DFT results

Within LAK on r2SCAN geometries, an O atom (bonded to 2 In, 1 Ga and 1 Zn; 3.62 Å from the defect) at interstitial H (charge -1; as a hydroxyl; nearest metals Ga at 2.4 Å, Ga at 2.5 Å, In at 2.6 Å, Zn at 3.0 Å and In at 3.1 Å) in In-Ga-Zn oxide (amorphous, 5:1:3 metal atomic ratio) (remark: such values missed their lab check; a learned potential made the glass; it may ionize in a larger cell; metals trap two of the electrons, and in HSE06 such forms are almost never as stable as charge +1; includes a lasting rearrangement of the glass) is found to have a quadrupole coupling C_Q of ¹⁷O of 2.33 MHz.
An O atom (neighbours Ga at 1.83 Å (which has 4 O), Zn at 1.86 Å (4 O), In at 2.08 Å (5 O); 3.05 Å from the defect) at an O vacancy holding one H (charge +1; as H on metal; the missing O was bonded to 2 In, 1 Ga and 1 Zn; nearest metals In at 2.0 Å, In at 2.2 Å, Ga at 2.3 Å, Zn at 2.9 Å and Ga at 3.3 Å) in In-Ga-Zn oxide (amorphous, 3:1:2 metal atomic ratio) was studied in r2SCAN meta-GGA (remark: such values missed their lab check; a learned potential made the glass), where its quadrupole coupling C_Q of ¹⁷O equals 5.28 MHz and its field-gradient asymmetry η equals 0.26.
Within r2SCAN meta-GGA, an O atom (bonded to 1 In and 2 Ga; 2.81 Å from the defect) at interstitial H (charge -1; as H on metal; nearest metals Ga at 1.6 Å, Zn at 3.1 Å, Zn at 3.2 Å, Ga at 3.2 Å and Zn at 3.3 Å) in InGaZnO4 (amorphous, low density, 5.24 g/cm³) (remark: such values missed their lab check; a learned potential made the glass; usually not the lowest form at this charge) is found to have a quadrupole coupling C_Q of ¹⁷O of 4.85 MHz and a field-gradient asymmetry η of 0.09.
An O atom (bonded to 2 In and 1 Ga; 3.59 Å from the defect) at an O vacancy holding one H (charge -1; as H on metal; the missing O was bonded to 1 In, 1 Ga and 1 Zn; nearest metals Zn at 1.8 Å, In at 2.3 Å, Ga at 2.8 Å, Zn at 3.2 Å and Ga at 3.5 Å) in In-Ga-Zn oxide (amorphous, 1:3:2 metal atomic ratio) was studied in r2SCAN meta-GGA (remark: such values missed their lab check; a learned potential made the glass; metals trap two of the electrons, and in HSE06 such forms are almost never as stable as charge +1; includes a lasting rearrangement of the glass), where its quadrupole coupling C_Q of ¹⁷O equals 4.42 MHz and its field-gradient asymmetry η equals 0.42.
Within HSE06 on r2SCAN geometries, an O atom (bonded to 4 In; to 3 In without the defect; 2.47 Å from the defect) at interstitial H (charge -1; as H on metal; nearest metals In at 1.9 Å, In at 1.9 Å, In at 2.6 Å, In at 2.6 Å and In at 3.8 Å) in amorphous In2O3 (remark: such values missed their lab check; a learned potential made the glass; usually not the lowest form at this charge) is found to have a quadrupole coupling C_Q of ¹⁷O of -2.58 MHz.
An O atom (bonded to 3 In and 1 Zn at 2.15 to 2.32 Å) in In-Ga-Zn oxide (amorphous, 1:1:4 metal atomic ratio) (defect-free, quenched sample 4) was studied in r2SCAN with semicore states (remark: such values missed their lab check; a learned potential made the glass), where its quadrupole coupling C_Q of ¹⁷O equals 2.44 MHz.
Within r2SCAN meta-GGA, an O atom (bonded to 1 In and 2 Zn; 2.82 Å from the defect) at an O vacancy holding one H (charge -1; as H on metal; the missing O was bonded to 1 In, 1 Ga and 2 Zn; nearest metals In at 1.7 Å, In at 2.1 Å, Zn at 2.2 Å, Ga at 2.7 Å and Zn at 3.2 Å) in In-Ga-Zn oxide (amorphous, 1:1:2 metal atomic ratio) (remark: such values missed their lab check; a learned potential made the glass; metals trap two of the electrons, and in HSE06 such forms are almost never as stable as charge +1; includes a lasting rearrangement of the glass) is found to have a quadrupole coupling C_Q of ¹⁷O of 4.12 MHz and a field-gradient asymmetry η of 0.55.
An O atom (bonded to 1 In and 3 Zn; 3.78 Å from the defect) at an O vacancy (charge +2; the missing O was bonded to 2 In and 2 Zn; nearest metals Zn at 2.3 Å, In at 2.4 Å, Zn at 2.5 Å, In at 2.6 Å and Zn at 3.0 Å) in In-Ga-Zn oxide (amorphous, 5:1:6 metal atomic ratio) was studied in HSE06 on r2SCAN geometries (remark: such values missed their lab check; a learned potential made the glass), where its quadrupole coupling C_Q of ¹⁷O equals -1.55 MHz.
An O atom (bonded to 2 In and 1 Ga; to 2 In and 2 Ga without the defect; 3.31 Å from the defect) at an O vacancy holding one H (charge -1; as H on metal; the missing O was bonded to 1 In, 1 Ga and 1 Zn; nearest metals Zn at 1.9 Å, In at 2.2 Å, Ga at 2.4 Å, Ga at 3.0 Å and Ga at 3.4 Å) in In-Ga-Zn oxide (amorphous, 2:1:1 metal atomic ratio) was studied in r2SCAN meta-GGA (remark: such values missed their lab check; a learned potential made the glass; metals trap two of the electrons, and in HSE06 such forms are almost never as stable as charge +1; includes a lasting rearrangement of the glass), where its quadrupole coupling C_Q of ¹⁷O equals 3.96 MHz and its field-gradient asymmetry η equals 0.88.
Within HSE06 on r2SCAN geometries, an O atom (bonded to 1 In and 3 Ga at 1.95 to 2.15 Å) in amorphous In-Ga-O with In:Ga = 1:2 (defect-free, quenched sample 1) (remark: such values missed their lab check; a learned potential made the glass) is found to have a quadrupole coupling C_Q of ¹⁷O of -1.62 MHz.
An O atom (bonded to 3 In and 1 Zn; 3.38 Å from the defect) (the higher in coupling of 2 such) at interstitial H (charge +1; as a hydroxyl; nearest metals In at 2.3 Å, In at 2.6 Å, Zn at 2.6 Å, In at 2.6 Å and In at 2.8 Å) in amorphous In-Ga-Zn oxide (In:Ga:Zn = 4:1:1) was studied in LAK on r2SCAN geometries (remark: such values missed their lab check; a learned potential made the glass), where its quadrupole coupling C_Q of ¹⁷O equals -1.42 MHz.
Within LAK on r2SCAN geometries, an O atom (bonded to 3 In; 2.70 Å from the defect) (the higher in coupling of 2 such) at an O vacancy (charge 0; the missing O was bonded to 3 In; nearest metals In at 1.8 Å, In at 2.3 Å, In at 2.3 Å, In at 3.1 Å and In at 3.6 Å) in amorphous In-Ga-Zn oxide (In:Ga:Zn = 10:1:1) (remark: such values missed their lab check; a learned potential made the glass; it may ionize in a larger cell) is found to have a quadrupole coupling C_Q of ¹⁷O of 5.53 MHz.